Within r2SCAN meta-GGA, Ni$_2$SrSi$_2$ (space group I4/mmm) is found to have a resistivity times mean free path, ρλ (along c) of 13.63 10⁻¹⁶ Ω m². Within GGA-PBEsol, LaNiZn (space group P4/nmm) (on the lattice of LaNiAl) is found to have a resistivity times mean free path, ρλ (along c) of 8.172 10⁻¹⁶ Ω m². Sn$_2$ZnCa$_3$ (space group P4/mmm) was studied in r2SCAN meta-GGA, where its resistivity times mean free path, ρλ (along c) equals 59.95 10⁻¹⁶ Ω m². BaMgAl3 (space group I-4m2) was studied in r2SCAN meta-GGA, where its resistivity times mean free path, ρλ (along c) equals 33.01 10⁻¹⁶ Ω m². GaHf$_2$ (space group I4/mcm) was studied in r2SCAN meta-GGA, where its resistivity times mean free path, ρλ (along c) equals 8.222 10⁻¹⁶ Ω m². Within r2SCAN meta-GGA, Ti$_3$WZr$_2$ (space group R$\bar{3}$m) is found to have a resistivity times mean free path, ρλ (along c) of 10.34 10⁻¹⁶ Ω m². Within GGA-PBEsol, ZnCuNb (space group P$\bar{6}$m2) (with the lattice vectors of NbIrZn) is found to have a resistivity times mean free path, ρλ (along c) of 5.499 10⁻¹⁶ Ω m². Al$_4$Ti (space group I4/m) was studied in GGA-PBEsol, where its resistivity times mean free path, ρλ (along c) equals 20.48 10⁻¹⁶ Ω m². Pd$_2$SrSi$_2$ (space group I4/mmm) was studied in r2SCAN meta-GGA, where its resistivity times mean free path, ρλ (along c) equals 11.84 10⁻¹⁶ Ω m². hcp Rh (12 GPa) was studied in r2SCAN+rVV10, where its resistivity times mean free path, ρλ (along c) equals 2.616 10⁻¹⁶ Ω m². In2GaTe3 (space group P-3m1) (+2% biaxial strain in the (0001) plane) was studied in r2SCAN meta-GGA, where its resistivity times mean free path, ρλ (along c) equals 18.44 10⁻¹⁶ Ω m² and its mean in-plane stress, positive in tension equals 1.111 GPa. WPtCu (space group I4mm) was studied in r2SCAN+rVV10, where its resistivity times mean free path, ρλ (along c) equals 17.60 10⁻¹⁶ Ω m².